First-principles data

We ran transition-state theory on optB88-vdW//r2SCAN+rVV10 (no better than guessing on published processes) on the initial uptake of bis(cyclopentadienyl)ruthenium with no inhibitor on Ru(0001), with a quarter layer of O in hcp hollows (2×2) versus amorphous SiO2 with 4.1 OH per nm² (precursor partial pressure 10 Pa) (remark: r2SCAN+rVV10 missed its lab check on sticking probabilities; first steps on ideal surfaces, not a film's selectivity; one patch of a glass that a learned potential made; the slab has a lower form; this approach missed its lab check on selectivity; uptake on O-covered Ru may be too high) and found that its log10 of the uptake rate on O-covered Ru over that on SiO2 (150 °C) is 14.4, its log10 of the uptake rate on O-covered Ru over that on SiO2 (250 °C) is 11.6 and its log10 of the uptake rate on O-covered Ru over that on SiO2 (350 °C) is 9.6.